Computed values

With LDA, we obtain for antipolar orthorhombic (Pbca) HfO2 with La on 12.5% of the cation sites and Nb on 12.5% of the cation sites (stress-free, one quasi-random Hf24La4Nb4O64 cell) (remark: not checked against measurements) an energy relative to the polar Pca21 phase of -6.5 meV per formula unit.